Computed values

amorphous SiO2 with 4.1 OH per nm², band of the O-H stretch of hydrogen-bonded OH bonded to Si (the higher in wavenumber of 2 such; one mode per cell) at the reacting site before the step O-H* + SiMe3(OEt) → O-SiMe2(OEt)* + CH4, 1.5 nm² cell by PBEsol (remark: one small patch, and a learned potential made the glass) -> bond length averaged over the stretching bonds 0.991 Å